Calculated properties

When Co<sub>3</sub>PdSi<sub>8</sub> in Cmmm, #65 is calculated with DFT (PBE) (remark: doubtful: it includes the strain energy of another functional's geometry), the ΔE<sub>f</sub> is -0.39 eV/atom.
When TaPtTe<sub>4</sub> in P2/m, #10 is calculated with r2SCAN+rVV10, the ΔE<sub>f</sub> is -0.28 eV/atom.
When In2Ga3SbAs4 in R3m is calculated with SevenNet-l3i5+D3(BJ) (machine-learned potential), the ΔE<sub>f</sub> is -0.17 eV/atom.
When AlBAs2 in P-3m1 is calculated with PBE+D3(BJ), the ΔE<sub>f</sub> is 0.19 eV/atom.
We ran DFT-LDA on Si<sub>4</sub>C<sub>3</sub>Ge in P3m1, #156 (remark: doubtful: it includes the strain energy of another functional's geometry) and found that its ΔE<sub>f</sub> is 0.07 eV/atom.
We ran DFT (r2SCAN) on Au<sub>2</sub>GeS<sub>3</sub> in Imm2, #44 (remark: doubtful: it relaxed to a cell whose proportions differ from the given one's by over 8%) and found that its ΔE<sub>f</sub> is -0.07 eV/atom.
We ran MACE-MPA-0 (machine-learned potential) on FeCo in Imma, #74 and found that its ΔE<sub>f</sub> is -0.02 eV/atom.
We ran SevenNet-l3i5+D3(BJ) (machine-learned potential) on LaYNb<sub>2</sub>O<sub>8</sub> in I-4, #82 and found that its ΔE<sub>f</sub> is -3.12 eV/atom.